Simulation summary

## Ag2MnGeSe4 in Pmn21, #31
r2SCAN+rVV10 results
energy above the hull (EAH): 21 meV/atom
cohesive energy: 3.47 eV atom⁻¹
crystallographic density Dx: 5.48 g/cm^3